Within r2SCAN with HSE06 band edges, Si_B in Sr3B2S6 (space group No. 15) (at the chemical potential limit most favorable to the defect) is found to have a ΔH_f (E_F = E_VBM + E_g/2) of 1.74 eV.